1. MgSc2Zn in P4mm, (110) surface, 4.4 Å film: r2SCAN-L density of states N(E) averaged over approximately EF ± 0.2 eV 1.243 states/eV per atom
2. HfRu2Ge in Fm-3m, (110) surface, 8.8 Å film: r2SCAN density of states N(E) averaged over approximately EF ± 0.2 eV 0.455 states/eV per atom
3. ZrRu2Si2, (100) film, about 8 Å thick (on the ordered crystal's own axes): r2SCAN density of states N(E) averaged over approximately EF ± 0.2 eV 0.553 states/eV per atom
4. (101)-oriented BaRh2B2 surface in #139, 11.0 Å thick film: HSE06 density of states N(E) averaged over approximately EF ± 0.2 eV 0.362 states/eV per atom
5. (010)-oriented alpha-RhBi2 surface, 10.2 Å thick film: WC density of states N(E) averaged over approximately EF ± 0.2 eV 0.504 states/eV per atom
6. MnRhAs in P63mc, (11-20) surface, 8.1 Å film: MS1 density of states N(E) averaged over approximately EF ± 0.2 eV 0.521 states/eV per atom, spin polarisation in the vicinity of the Fermi level 3.57 %, largest single-site spin moment (m_max) 3.950 Bohr magnetons
7. (11-20)-oriented LaYBi2 surface in #166, 6.8 Å thick film: PBEsol density of states N(E) averaged over approximately EF ± 0.2 eV 0.545 states/eV per atom
8. (100)-oriented MgLa2Y surface in #119, 7.4 Å thick film: vdW-DF-cx density of states N(E) averaged over approximately EF ± 0.2 eV 1.526 states/eV per atom
9. Mn3Fe in #194: MS1 density of states N(E) averaged over approximately EF ± 0.2 eV 1.213 states/eV per atom
10. (100)-oriented Ag8Cu surface in #12, 8.7 Å thick film: r2SCAN (remark: doubtful) density of states N(E) averaged over approximately EF ± 0.2 eV 0.294 states/eV per atom
11. BaAg2AlSe4 in I222: mTASK density of states N(E) averaged over approximately EF ± 0.2 eV 0.327 states/eV per atom
12. (110)-oriented Mg2Sc3Ni2 surface in #65, 10.8 Å thick film: r2SCAN density of states N(E) averaged over approximately EF ± 0.2 eV 0.829 states/eV per atom, spin polarisation in the vicinity of the Fermi level 15.77 %, largest single-site spin moment (m_max) 0.618 Bohr magnetons
13. (100)-oriented CoPt3Ni2 surface in #12, 12.9 Å thick film: r2SCAN density of states N(E) averaged over approximately EF ± 0.2 eV 0.904 states/eV per atom, spin polarisation in the vicinity of the Fermi level -57.12 %, largest single-site spin moment (m_max) 2.135 Bohr magnetons
14. (110)-oriented RuRh2Ga3 surface in #123, 8.5 Å thick film: HISS density of states N(E) averaged over approximately EF ± 0.2 eV 0.280 states/eV per atom
15. Ti3Ru2 in #123: vdW-DF2 density of states N(E) averaged over approximately EF ± 0.2 eV 0.621 states/eV per atom
16. TaSn3S6Se2 in #6, atomically thin sheet, 1 layer thick: HSE06+D3(BJ) density of states N(E) averaged over approximately EF ± 0.2 eV 0.120 states/eV per atom